DFT results

La2ScSbO7 (space group Imma, #74) was studied in r2SCAN, where its elastic stiffness C11 equals 274 GPa, its elastic stiffness C12 equals 102 GPa, its elastic stiffness C13 equals 113 GPa, its elastic stiffness C22 equals 296 GPa, its elastic stiffness C23 equals 117 GPa and its elastic stiffness C33 equals 269 GPa.

Within r2SCAN, Sr2CaMoO6 (space group Fm-3m) is found to have an elastic stiffness C11 of 264 GPa, an elastic stiffness C12 of 58.3 GPa and an elastic stiffness C44 of 29.2 GPa.

Within r2SCAN, AlB12C2 (space group Cm, #8) is found to have an elastic stiffness C44 of 225 GPa, an elastic stiffness C55 of 204 GPa, an elastic stiffness C66 of 183 GPa, an elastic stiffness C15 of 4.4 GPa, an elastic stiffness C25 of 14.1 GPa and an elastic stiffness C35 of 58.6 GPa.

Within r2SCAN, GdNiGe (space group Pnma, #62) is found to have an elastic stiffness C11 of 159 GPa, an elastic stiffness C12 of 56.1 GPa, an elastic stiffness C13 of 68.8 GPa, an elastic stiffness C22 of 203 GPa, an elastic stiffness C23 of 90.2 GPa and an elastic stiffness C33 of 161 GPa.

Within r2SCAN, KY2CuS4 (space group Cmcm, #63) is found to have an elastic stiffness C11 of 126 GPa, an elastic stiffness C12 of 34.2 GPa, an elastic stiffness C13 of 26.3 GPa, an elastic stiffness C22 of 86.6 GPa, an elastic stiffness C23 of 39.8 GPa and an elastic stiffness C33 of 109 GPa.

Within r2SCAN, G-phase MnAl12 is found to have an elastic stiffness C11 of 166 GPa, an elastic stiffness C12 of 39.7 GPa and an elastic stiffness C44 of 66.4 GPa.

Within r2SCAN, YScPt2Ga4 (space group Amm2, #38) is found to have an elastic stiffness C11 of 159 GPa, an elastic stiffness C12 of 117 GPa, an elastic stiffness C13 of 66.7 GPa, an elastic stiffness C22 of 215 GPa, an elastic stiffness C23 of 81.6 GPa and an elastic stiffness C33 of 221 GPa.

Within r2SCAN, MnAu8In2 (space group Immm, #71) is found to have an elastic stiffness C44 of 29.2 GPa, an elastic stiffness C55 of 21.5 GPa and an elastic stiffness C66 of 26.9 GPa.